r2SCAN + transition-state theory with r2SCAN vibrations gives Hf adatom on D0_22 Al3Hf(101) (Al-terminated) (ideal bulk truncation, energetically most favorable termination) (remark: this method missed its lab check on pure metals' adatoms; its lowest form is Hf on Al's site plus Al adatom; may include the magnetism of the slab's underside; uses lower magnetic states in which it wasn't relaxed) a lg D_defect (D in cm²/s, 300 °C, along [010]) of -11.1, a base-10 logarithm of the surface mass-transport coefficient δD in cm³ s⁻¹ in the [010] direction at 100 °C, stoichiometric material of -41.8, a base-10 logarithm of the surface mass-transport coefficient δD in cm³ s⁻¹ in the [010] direction at 300 °C, stoichiometric material of -31.0 and a base-10 logarithm of the surface mass-transport coefficient δD in cm³ s⁻¹ in the [010] direction at 400 °C, stoichiometric material of -28.0.
PBEsol + transition-state theory with r2SCAN vibrations predicts that an aluminum monovacancy in Zr4Al3 [P6/mmm, hexagonal] (remark: the same calculation in r2SCAN missed its lab check on diffusion in compounds) has a log10 of the defect diffusivity in the basal plane in cm²/s at 300 °C of -11.0.
r2SCAN + transition-state theory with r2SCAN vibrations predicts that the Si vacancy on Ni-terminated δ-Ni2Si(100) (ideal cut, lowest-energy termination) (remark: this method missed its lab check on pure metals' adatoms; its lowest form is Ni vacancy plus Ni on Si's site; a lower path may exist; uses lower magnetic states in which it wasn't relaxed) has a log10 of the surface-defect hopping diffusivity in cm²/s at 300 °C, transverse to [010] of -22.6, a log10 of the surface mass-transport diffusivity δD (cm³/s) at 100 °C across [010], stoichiometric crystal of -62.7, a log10 of the surface mass-transport diffusivity δD (cm³/s) at 300 °C across [010], stoichiometric crystal of -43.5 and a log10 of the surface mass-transport diffusivity δD (cm³/s) at 400 °C across [010], stoichiometric crystal of -38.2.
r2SCAN + transition-state theory with r2SCAN vibrations predicts that the La adatom on the Si-terminated (101) surface of ThSi2-type LaSi2 (ideal bulk-truncated surface) (remark: this method missed its lab check on pure metals' adatoms; its lowest form is Si vacancy plus Si adatom plus La adatom; a lower path may exist; a lower form of the defect may exist; another, rearranged cut of this plane is lower; this ideal face wouldn't be stable in equilibrium) has a lg D_defect (D in cm²/s, 300 °C, along [010]) of -18.7.